Computed values

Mn2Rh3Si in Cmmm, (010) surface, 12.6 Å film; PBEsol; electron work function 4.8 eV
Al2Au2Sc3Zn2 in Cm; BLYP (remark: doubtful: it includes the strain energy of another functional's geometry); E_mix (ref. Sc3Au2Zn4 and Sc3Au2Al4, both C2/m) -13.77 meV atom⁻¹